## hydroxylated monoclinic HfO2(-111), with 2.3 terminal OH and 2.3 bridging OH per nm², reaction O-[C3H9Si]* + MoO2Cl2 → O-MoOCl2(O[C3H9Si])* at a full inhibitor layer of (dimethylamino)trimethylsilane (bound by SiMe3(NMe2) + H* → SiC3H9* + C2H7N; 3.1 per nm²), less one molecule per cell,, 1.31 nm² cell
ωB97M-V//r²SCAN+rVV10 results
remark: not checked against measurements; a higher saddle may lie on the way; the reference layer relaxed to a lower form
transition-state energy (relative to the separated reactants): -1.07 eV
activation barrier (from the adsorbed state): 1.02 eV

## amorphous SiO2 with 4.1 OH per nm², reaction C8H18O3P* + H2O → OctPO3H2 + OH* at a full inhibitor layer of octylphosphonic acid (bound by OctPO3H2 + OH* → PC8H18O3* + H2O; 4.1 per nm²), 1.45 nm² cell, gas at 10 Pa
transition-state theory on r²SCAN+rVV10 results
remark: this method missed its lab check on layers' densities and losses; a higher saddle may lie on the way; no saddle was found; one patch of a glass that a learned potential made; the reference surface relaxed to a lower form; the slab has a lower form
log10 of the reaction probability per collision (250 °C): -5.6

## bare Cu(111) surface, reaction Ru(chd)(CO)3 → Ru(CO)3* + chd* (Ru(chd)(CO)3 = tricarbonyl(1,3-cyclohexadiene)ruthenium) at a full inhibitor layer of butanethiol (bound by BuSH → C4H9S* + ½ H2; 6.1 per nm²), lateral cell area 1.48 nm², under 10 Pa of gas
transition-state theory on r²SCAN+rVV10 results
remark: not checked against measurements; a surface atom is drawn up, over an unknown barrier; from a constrained structure, not a true saddle; its electronic state is in doubt; the top may be a constrained point on the way into the layer; with estimated vibrations
Arrhenius activation energy of the reaction from the adsorbed state (250 °C): 3.84 eV
log10 of the prefactor of the reaction from the adsorbed state in s⁻¹ (250 °C): 12.5
log10 of the rate constant of the reaction from the adsorbed state in s⁻¹ (250 °C): -24.5
log10 of the reaction probability per collision (250 °C): -40.1

## bare W(110) surface, reaction WF6 → WF5* + F* at a full inhibitor layer of acetic acid (bound by AcOH → C2H3O2* + ½ H2; 7.4 per nm²), lateral cell area 1.48 nm², under 10 Pa of gas
transition-state theory on rev-vdW-DF2//r²SCAN+rVV10 results
remark: not checked against measurements; from a constrained structure, not a true saddle; the adsorbed precursor is ionized, so this holds only at about one per cell; the inhibitors move aside, over an unknown barrier; the product can fall back, so it assumes a further step that takes 1 s; the top may be a constrained point on the way into the layer; with estimated vibrations
log10 of the net rate per site in s⁻¹, ignoring competing reactions (250 °C): -23.7
log10 of the net rate per site in s⁻¹, ignoring competing reactions (400 °C): -18.5
log10 of the net rate per site in s⁻¹, ignoring competing reactions (550 °C): -15.5

## bare C54-TiSi2(001), reaction Hf(NMe2)4 → C8H23HfN4* + H* (by C-H scission; Hf(NMe2)4 = tetrakis(dimethylamido)hafnium) at a full inhibitor layer of bis(dimethylamino)dimethylsilane (bound by SiMe2(NMe2)2 → SiC4H12N* + C2H6N*; 1.3 per nm²), 1.57 nm² cell, gas at 10 Pa
transition-state theory on r²SCAN+rVV10 results
remark: not checked against measurements; a product has no bond to the surface, and might desorb; assumes that the H is carried off; the slab has a lower form; with estimated vibrations
log10 of the net rate per site in s⁻¹, ignoring competing reactions (150 °C): -17.3
log10 of the net rate per site in s⁻¹, ignoring competing reactions (250 °C): -15.4
log10 of the net rate per site in s⁻¹, ignoring competing reactions (350 °C): -14.1

## amorphous WO3 with 4.1 × 10¹⁴ OH/cm² (model of W native oxide), reaction [C2H5O]* + MoCl5 → Cl* + [C2H5O]MoCl4 at a full inhibitor layer of ethanol (bound by EtOH + OH* → C2H5O* + H2O; 3.4 per nm²), lateral cell area 1.46 nm², under 10 Pa of gas
transition-state theory on rev-vdW-DF2//r²SCAN+rVV10 results
remark: not checked against measurements; a higher saddle may lie on the way; an unconfirmed saddle; one patch of a glass that a learned potential made; with estimated vibrations
log10 of the net rate per site in s⁻¹, ignoring competing reactions (250 °C): -10.5
log10 of the net rate per site in s⁻¹, ignoring competing reactions (400 °C): -8.2
log10 of the net rate per site in s⁻¹, ignoring competing reactions (550 °C): -6.7

## bare Ru(0001) surface, imidazole adsorbed, lateral cell area 1.01 nm², under 10 Pa of gas
transition-state theory on rev-vdW-DF2//r²SCAN+rVV10 results
remark: this method missed its lab check on desorption
log10 of the equilibrium fractional coverage by the intact molecule, ignoring reactions (250 °C): 0.0

## hydroxylated rutile SnO2(110) (4.7 terminal and 4.7 bridging OH per nm²), reaction O-[C3H9Si]* + Hf(NMe2)4 → O-Hf(NMe2)3* + [C3H9Si]NMe2 (Hf(NMe2)4 = tetrakis(dimethylamido)hafnium) at a full inhibitor layer of (dimethylamino)trimethylsilane (bound by SiMe3(NMe2) + H* → SiC3H9* + C2H7N; 2.3 per nm²), less one molecule per cell,, lateral cell area 1.29 nm², under 10 Pa of gas
transition-state theory on rev-vdW-DF2//r²SCAN+rVV10 results
remark: not checked against measurements; from a constrained structure, not a true saddle; other bonds change too; sensitive to the slab's thickness; with estimated vibrations
log10 of the rate constant of the reaction from the adsorbed state in s⁻¹ (250 °C): -19.1

## bare Co(0001) surface, reaction Ru(tmm)(CO)3 → C7H5O3Ru* + H* (by C-H scission; Ru(tmm)(CO)3 = tricarbonyl(trimethylenemethane)ruthenium) at a full inhibitor layer of acetylacetone (enol) (bound by Hacac → C5H7O2* + ½ H2; 2.7 per nm²), lateral cell area 1.47 nm², under 10 Pa of gas
transition-state theory on rev-vdW-DF2//r²SCAN+rVV10 results
remark: not checked against measurements; an unconfirmed saddle; the inhibitors move aside, over an unknown barrier; the top may be a constrained point on the way into the layer; with estimated vibrations
log10 of the rate constant of the reaction from the adsorbed state in s⁻¹ (250 °C): -4.9
log10 of the reverse rate constant in s⁻¹ (250 °C): 7.9

## hydroxylated wurtzite ZnO(0001) (5.6 bridging OH/nm²), reaction MoCl5 → MoCl3* + Cl* + Cl* (in which further bonds part too), slab cell with a surface area of 1.08 nm²
r²SCAN+rVV10 results
remark: this method missed its lab check on barriers; a lower path may exist; includes a rearrangement of the surface; other bonds change too; the polar slab has an unscreened field
activation barrier (from the adsorbed state): 0.53 eV

## clean (100) surface of TiN, reaction SiH3(NSi2H6) → SiH2(NSi2H6)* + H* at a full inhibitor layer of aniline (bound by aniline → C6H6N* + ½ H2; 4.5 per nm²), slab cell with a surface area of 1.78 nm²
r²SCAN+rVV10 results
remark: not checked against measurements
transition-state energy (relative to the separated reactants): 1.33 eV
shift of the transition-state energy by the inhibitor (inhibited less uninhibited surface, each at its best site): 2.20 eV
reaction energy (from the separated reactants to the adsorbed products): 1.30 eV

## Si(110) covered by a monolayer of hydrogen (one atom bound to each uppermost Si), reaction Ru(tmm)(CO)3 → Ru(tmm)(CO)2* + CO (Ru(tmm)(CO)3 = tricarbonyl(trimethylenemethane)ruthenium), slab cell with a surface area of 1.25 nm²
r²SCAN+rVV10 results
Ru-C distance at the transition state (a bond that the reaction breaks): 2.85 Å
lower bound on the transition state's imaginary frequency: 93 cm-1
zero-point correction to the transition-state energy (relative to the separated reactants): -0.06 eV

## bare Ir(111) surface, tricarbonyl(trimethylenemethane)ruthenium adsorbed on a full inhibitor layer of (dimethylamino)trimethylsilane (bound by SiMe3(NMe2) → SiC5H14N* + ½ H2; 1.9 per nm²), slab cell with a surface area of 1.59 nm²
r²SCAN+rVV10 results
remark: not checked against measurements; it binds more strongly between the inhibitors
molecular adsorption energy (negative if bound): -0.68 eV

## a-Ta2O5 with an OH site density of 4.7 sites/nm², reaction Mo(MeCp)(CO)2(NO) → Mo(MeCp)(CO)(NO)* + CO (Mo(MeCp)(CO)2(NO) = dicarbonyl(methylcyclopentadienyl)(nitrosyl)molybdenum), slab cell with a surface area of 1.27 nm²
optB88-vdW//r²SCAN+rVV10 results
remark: not checked against measurements; one patch of a glass that a learned potential made; other bonds change too; the slab has a lower form
reaction energy (from the separated reactants to the adsorbed products): -0.27 eV
reaction energy (from the separated reactants to the separated products): -0.02 eV
desorption energy of the gaseous product: 0.25 eV

## H/Si0.5Ge0.5(100)-(2×1) (two H per dimer, one on each atom), reaction B2H6 → B2H5* + H* (opening one of the surface's Si-Ge bonds), slab cell with a surface area of 1.22 nm²
HSE06-D3(BJ)//r²SCAN+rVV10 results
remark: not checked against measurements; one random arrangement of the alloy
reaction energy (from the separated reactants to the adsorbed products): -0.04 eV

## amorphous Si3N4 film surface with NH2 and NH site densities of 4.3 and 4.3 nm⁻², respectively, bis(1-dimethylamino-2-propoxo)copper adsorbed, lateral cell area 2.33 nm², under 10 Pa of gas
transition-state theory on r²SCAN+rVV10 results
remark: not checked against measurements; one patch of a glass that a learned potential made; the slab has a lower form
log10 of the equilibrium fractional coverage by the intact molecule, ignoring reactions (250 °C): -2.7